1. InGaZnO4 in a low-density amorphous state at 5.53 g/cm³, O atom (bonded to 1 In and 2 Zn; 2.83 Å from the defect) at interstitial H (charge -1; as H on metal; nearest metals Zn at 1.6 Å, Zn at 1.7 Å, In at 2.3 Å, Ga at 3.3 Å and Zn at 3.5 Å): HSE06 on r²SCAN geometries (remark: such values missed their lab check; a learned potential made the glass; usually not the lowest form at this charge) ¹⁷O quadrupolar coupling constant C_Q 4.48 MHz